1. RhSrSi3 (I4mm): r²SCAN energy of formation -0.62 eV per atom
2. PtS2 (P63mc): HSE06 calculated least direct gap 1.83 eV
3. FeTh2Se5 (C2/c): r²SCAN largest atomic moment 3.40 μB, magnetisation 0.00 T, lead of parallel spins over the best other order -63 meV per magnetic atom
4. molysite (FeCl3) (R-3): r2SCAN with spin-orbit coupling in second variation orbital moment of the most magnetic atom in r2SCAN 0.024 μB